Calculated properties

amorphous SiO2 with 4.1 OH/nm², reaction O-H* + MoO2Cl2 → O-MoO2Cl* + HCl at a full inhibitor layer of hexamethyldisilazane (bound by SiMe3(NHSiMe3) + H* → SiC3H9* + SiC3H11N; 2.8 per nm²), less one molecule per cell,, 1.45 nm² cell / rev-vdW-DF2//r2SCAN+rVV10 (remark: not checked against measurements; one patch of a glass that a learned potential made; the slab has a lower form) / ETS − E(separated reactants): 0.34 eV / barrier height measured from the adsorbed state: 0.79 eV / reaction energy from the separated reactants to the adsorbed products: -0.17 eV / energy of the separated products relative to the separated reactants: 0.20 eV